crystal; theory; remark; activation barrier from the adsorbed reactant [eV]
the reaction AlH2* → AlH* + H* on Al-terminated θ-CuAl2(001); r2SCAN+rVV10//rev-vdW-DF2; "the same calculation in rev-vdW-DF2 missed its lab check; the saddle is mainly another motion than the bond's breaking"; 0.52